According to r2SCAN, rhombohedral Al2(CN2)3 (R-3c, #167) (300 K) has a frequency ω at which the normalized cumulative κL reaches 50% of 120 cm-1 and a frequency ω at which the normalized cumulative κL reaches 90% of 304 cm-1. At the r2SCAN level, rhombohedral magnesium hexafluorogermanate (MgGeF6) (R-3, #148) (300 K) shows a frequency ω at which the normalized cumulative κL reaches 50% of 74 cm-1 and a frequency ω at which the normalized cumulative κL reaches 90% of 230 cm-1. At the r2SCAN+rVV10 level, orthorhombic CsSm2Ag3Te5 (Cmcm, #63) (300 K) shows a frequency ω at which the normalized cumulative κL reaches 50% of 21 cm-1 and a frequency ω at which the normalized cumulative κL reaches 90% of 56 cm-1. According to r2SCAN, triclinic YbMoO4Cl (P-1, #2) (600 K) has a frequency ω at which the normalized cumulative κL reaches 50% of 41 cm-1 and a frequency ω at which the normalized cumulative κL reaches 90% of 208 cm-1. According to r2SCAN+U, monoclinic BaMnAlF7 (C2/c, #15) (300 K) has a frequency ω at which the normalized cumulative κL reaches 50% of 41 cm-1 and a frequency ω at which the normalized cumulative κL reaches 90% of 330 cm-1. At the r2SCAN level, orthorhombic Mg3MoN3 (Cmcm, #63) (600 K) shows a frequency ω at which the normalized cumulative κL reaches 50% of 78 cm-1 and a frequency ω at which the normalized cumulative κL reaches 90% of 250 cm-1. At the r2SCAN level, orthorhombic Mg2BN2Cl (Pbca, #61) (300 K) shows a frequency ω at which the normalized cumulative κL reaches 50% of 54 cm-1 and a frequency ω at which the normalized cumulative κL reaches 90% of 294 cm-1. According to r2SCAN, orthorhombic Ba2VN3 (Cmce, #64) (300 K) has a frequency ω at which the normalized cumulative κL reaches 50% of 55 cm-1 and a frequency ω at which the normalized cumulative κL reaches 90% of 391 cm-1. At the r2SCAN+rVV10 level, tetragonal Ga4Sb3As (I-42m, #121) (600 K) shows a frequency ω at which the normalized cumulative κL reaches 50% of 41 cm-1 and a frequency ω at which the normalized cumulative κL reaches 90% of 96 cm-1. According to r2SCAN, CuMnSnS4 (Imma) (at 600 K) has a frequency ω at which the normalized cumulative κL reaches 50% of 41 cm-1 and a frequency ω at which the normalized cumulative κL reaches 90% of 101 cm-1. At the r2SCAN level, orthorhombic Li2CdSiO4 (Pmn2_1, #31) (300 K) shows a frequency ω at which the normalized cumulative κL reaches 50% of 53 cm-1 and a frequency ω at which the normalized cumulative κL reaches 90% of 183 cm-1. According to r2SCAN, ordered inverse spinel zinc orthostannate (P4_122, #91) (300 K) has a frequency ω at which the normalized cumulative κL reaches 50% of 49 cm-1 and a frequency ω at which the normalized cumulative κL reaches 90% of 89 cm-1. According to r2SCAN, orthorhombic YMnS3 (Pnma, #62) (600 K) has a frequency ω at which the normalized cumulative κL reaches 50% of 51 cm-1 and a frequency ω at which the normalized cumulative κL reaches 90% of 220 cm-1. According to r2SCAN+U, triclinic Li2NiW2O8 (P-1, #2) (300 K) has a frequency ω at which the normalized cumulative κL reaches 50% of 67 cm-1 and a frequency ω at which the normalized cumulative κL reaches 90% of 264 cm-1. According to r2SCAN, rhombohedral holmium oxyfluoride (300 K) has a frequency ω at which the normalized cumulative κL reaches 50% of 69 cm-1 and a frequency ω at which the normalized cumulative κL reaches 90% of 189 cm-1. At the r2SCAN+U level, tetragonal GeVO4 (I4_1md, #109) (600 K) shows a frequency ω at which the normalized cumulative κL reaches 50% of 105 cm-1 and a frequency ω at which the normalized cumulative κL reaches 90% of 315 cm-1. At the r2SCAN+U level, MgMnB2O5 (P-1) (at 600 K) shows a frequency ω at which the normalized cumulative κL reaches 50% of 80 cm-1 and a frequency ω at which the normalized cumulative κL reaches 90% of 310 cm-1. At the r2SCAN+U level, trigonal InCrTeO6 (P-31c, #163) (600 K) shows a frequency ω at which the normalized cumulative κL reaches 50% of 74 cm-1 and a frequency ω at which the normalized cumulative κL reaches 90% of 186 cm-1. At the r2SCAN level, AlVO4 (P-1) (at 600 K) shows a frequency ω at which the normalized cumulative κL reaches 50% of 69 cm-1 and a frequency ω at which the normalized cumulative κL reaches 90% of 241 cm-1. At the r2SCAN+U level, AgNiF6 (P21/c) (at 300 K) shows a frequency ω at which the normalized cumulative κL reaches 50% of 62 cm-1 and a frequency ω at which the normalized cumulative κL reaches 90% of 137 cm-1. At the r2SCAN+rVV10 level, monoclinic CaYCuTe3 (P2_1/m, #11) (300 K) shows a frequency ω at which the normalized cumulative κL reaches 50% of 26 cm-1 and a frequency ω at which the normalized cumulative κL reaches 90% of 110 cm-1. According to r2SCAN+rVV10, diyttrium carbide electride (600 K) has a frequency ω at which the normalized cumulative κL reaches 50% of 76 cm-1 and a frequency ω at which the normalized cumulative κL reaches 90% of 147 cm-1. According to r2SCAN, Na5Nd4Si4O16F (I-4) (at 300 K) has a frequency ω at which the normalized cumulative κL reaches 50% of 45 cm-1 and a frequency ω at which the normalized cumulative κL reaches 90% of 313 cm-1. According to r2SCAN, monoclinic Ti4Ge3Si (P2_1/m, #11) (600 K) has a frequency ω at which the normalized cumulative κL reaches 50% of 82 cm-1 and a frequency ω at which the normalized cumulative κL reaches 90% of 213 cm-1.